{"formula": "germanium dangling bond with two Si back-bonds and one Ge back-bond near the SiO2/Si0.5Ge0.5(001) interface, Si0.5Ge0.5 relaxed", "case": "1.4 Å into the Si0.5Ge0.5 from interface 1, total charge 0, reaction: Ge-Cl + H2O → Ge-OH + HCl", "xc": "r²SCAN+rVV10", "remark": "one path at one site in one model; an end point may not be fully relaxed; not checked against measurements", "reaction energy (final less initial state) [eV]": 0.77}